First-principles data

crystal; space group; system; theory; remark; formation enthalpy [eV]
Hf4Al2CN; P-3m1; neutral C-on-N antisite, 32-atom cell, from the pure elements; DFT-LDA; doubtful: it includes the strain energy of another functional's geometry; 2.32
orthorhombic SrSi₂; Pnma, No. 62; neutral vacancy on the Sr sublattice (VSr) (9-fold site), Si-rich environment, 24 atoms per supercell; PET-OMat-S (machine-learned potential); -; 2.32
triclinic GeSi₅; P1̄, No. 2; neutral Si interstitial (Siᵢ), Si-rich environment, 24 atoms per supercell; MACE-MPA-0 (machine-learned potential); -; 3.32
orthorhombic Sn₃SiO₈; Cmmm, No. 65; neutral vacancy on the O sublattice (VO) (next to 3 Sn), supercell size: 24 atoms, reference: pure elements; WC; -; 3.88
orthorhombic CuGaO₂; Pna2₁, No. 33; neutral vacancy on the Ga sublattice (VGa), supercell size: 32 atoms, reference: pure elements; r2SCAN meta-GGA; doubtful: it includes the strain energy of another functional's geometry; 2.83
PbAl2SnO6; R3; neutral Al vacancy (site 2 of 2), 40-atom cell, from the pure elements; DFT (PBE); doubtful; 6.73
monoclinic GeSi₂N₄; Pm, No. 6; neutral vacancy on the Ge sublattice (VGe) (site 2 of 2), supercell size: 28 atoms, reference: pure elements; PET-OMat-S (machine-learned potential); -; 8.75
In3GaSe4; P3m1; neutral In vacancy (site 2 of 3), 32-atom cell, from the pure elements; DFT-LDA; doubtful: it includes the strain energy of another functional's geometry; 2.36
WTiSe2Te2; P3m1; neutral Ti vacancy, 24-atom cell, from the pure elements; DFT-LDA; doubtful: it includes the strain energy of another functional's geometry; 3.36
tetragonal Li₂PdH₄; I4/mmm, No. 139; neutral vacancy on the H sublattice (VH), supercell size: 28 atoms, reference: pure elements; rev-vdW-DF2; doubtful: it includes the strain energy of another functional's geometry; 1.06
marcasite-type RuP2; Pnnm; neutral Ru vacancy, 24-atom cell, P-rich; DFT-LDA; doubtful: it includes the strain energy of another functional's geometry; 2.55
cubic Hf₃GeO₈; P4̄3m, No. 215; neutral vacancy on the O sublattice (VO) (4-fold site), supercell size: 24 atoms, reference: pure elements; r²SCAN+rVV10; doubtful: it includes the strain energy of another functional's geometry; 4.80
MoPBr; -; neutral vacancy on the P sublattice (VP) in a sheet, supercell size: 36 atoms, reference: pure elements; r2SCAN meta-GGA; -; 2.00
orthorhombic MoCr₂Si₆; C222, No. 21; neutral Cr on the Mo site (CrMo), supercell size: 36 atoms, reference: pure elements; DFT (PBEsol); doubtful: it includes the strain energy of another functional's geometry; 0.40
monoclinic Ga₅P₂As₃; Cm, No. 8; neutral vacancy on the P sublattice (VP), supercell size: 30 atoms, reference: pure elements; DFT-LDA; doubtful: it includes the strain energy of another functional's geometry; 3.44
c-In₂O₃; -; neutral H interstitial defect (Hᵢ), O-rich environment, 40 atoms per supercell; PBE+D3; doubtful: it includes the strain energy of another functional's geometry; 0.07
orthorhombic Sn₃GeO₈; Immm, No. 71; neutral O interstitial (Oᵢ), supercell size: 24 atoms, reference: pure elements; PBE+D3(BJ); doubtful: it includes the strain energy of another functional's geometry; 2.44
trigonal Zr₃CN₂; P3̄m1, No. 164; neutral vacancy on the Zr sublattice (VZr) (next to 3 C and 3 N), supercell size: 24 atoms, reference: pure elements; DFT (PBE); doubtful: it includes the strain energy of another functional's geometry; 5.07
NbMoN2; P-6m2; neutral Nb vacancy, 48-atom cell, from the pure elements; r2SCAN meta-GGA; -; 0.30
HfTiN2; C2; neutral Hf vacancy (site 3 of 3), 36-atom cell, from the pure elements; MACE-MPA-0 (machine-learned potential); -; 2.73
In2AlAsSb2; P3m1; neutral In vacancy (next to 1 As and 3 Sb), under +2% of biaxial strain in the (0001) plane (on the ordered crystal's own axes), 24-atom cell, from the pure elements; PET-OMat-S (machine-learned potential); -; 2.32
orthorhombic BeBr₂; Ibam, No. 72; neutral vacancy on the Br sublattice (VBr), Br-rich environment, 30 atoms per supercell; rev-vdW-DF2; -; 3.94
monoclinic GeBiSbTe₄; C2/m, No. 12; neutral vacancy on the Ge sublattice (VGe) (site 2 of 2), supercell size: 42 atoms, reference: pure elements; rVV10; -; 1.11
rhombohedral Hf₄ZrN₅; R3̄m, No. 166; neutral vacancy on the Hf sublattice (VHf) (site 1 of 2), supercell size: 40 atoms, reference: pure elements; MACE-MPA-0 (machine-learned potential); -; 2.45